Simulation summary

Si at the Σ11 [1-10] symmetric tilt grain boundary with (332) boundary plane in fcc Cu, replacing Cu, 3.34 solute atoms per nm² by r²SCAN -> nearest-neighbor Si-Cu distance (shortest) 2.36 angstrom, minimum Si-Si distance 2.53 angstrom, Bader-analysis charge state of the silicon solute (negative = electrons gained) 0.14 e, grain boundary expansion relative to the clean boundary, measured along the boundary normal -0.04 angstrom